Simulation summary

monoclinic VP₂O₇ (space group Cc) was studied in r²SCAN+U, where its magnetic moment per atom equals 0.1 μB per atom.
K2Mo5O15 (space group C2/m) was studied in r²SCAN+rVV10, where its modulus of rigidity (G) equals 35 GPa and its E equals 88 GPa.
Within r²SCAN+rVV10, cubic Cs₂ScInF₆ (space group Fm3̄m) is found to have a mean atomic volume of 20 A^3/atom.
Within DD-RSH-CAM with spin-orbit coupling, beta-GaS (space group P6₃/mmc) is found to have a calculated E_g^dir − E_g (DD-RSH-CAM) of 0.57 eV.
orthorhombic BaLa₃Cr₃TiO₁₂ (space group Pmmm) was studied in a test of r²SCAN+U's magnetic order (no splitting calculated), where its HSE06 mean altermagnetic band splitting equals 0.000 eV.
tetragonal NiPdSi (space group P4/nmm) (treated as non-magnetic) was studied in r2SCAN, where its bulk modulus B equals 201 GPa.
rhombohedral Cs₃Sb₇ (space group R3m) was studied in HSE06, where its calculated minimum direct band gap equals 1.18 eV.
Within r²SCAN+rVV10, monoclinic Tl₃PS₄ (space group C2/m) is found to have a magnetic moment per atom of 0.0 μB per atom.
Within HSE06, cubic Cs₂TlBiBr₆ (space group Fm3̄m) is found to have a calculated minimum direct band gap of 1.90 eV.
triclinic MgSO₃·5H₂O (space group P1) was studied in r²SCAN+rVV10, where its theoretical density equals 1.92 g/cm³, its E_hull (compound itself excluded from the hull) equals 30 meV atom⁻¹ and its E_coh per atom equals 3.88 eV atom⁻¹.
Within r²SCAN+rVV10, monoclinic Hg₄AsCl₄ (space group C2/m) is found to have a magnetic moment per atom of 0.0 μB per atom.
rhombohedral Ti₅InC₄ (space group R3̄m) was studied in r2SCAN, where its E_form equals -0.9 eV atom⁻¹.